Calculated properties

1. amorphous Y0.5Zr0.5O1.27N0.32 on 4H-SiC: dielectric-dependent PBE0 (remark: a learned potential made the glass) computed forbidden gap width of the dielectric 4.50 eV